Calculated properties

At the DFT-PBEsol level, cubic YAuCu4 (space group F-43m) (+3% biaxial strain in the (001) plane) shows a computed band gap E_g of 0.00 eV.

According to DFT-PBEsol, tetragonal Ge2HfSnO6 (space group P4/mmm) (remark: doubtful) has a directionally averaged hole effective mass (harmonic mean) of 1.666 mₑ.